AlPb₅S₂Se₂Te₂ [Cm, no. 8], dopants on nearby sites; DFT-r2SCAN; minimum distance between the two aluminum atoms 3.235 angstrom